STF-framework SiO2 at a temperature of 345 K and a pressure of 6 bar, 5% Cl2 in N2, emptied to 0.02 bar by VASP (PBE-D3) => working capacity 0.718 mmol/g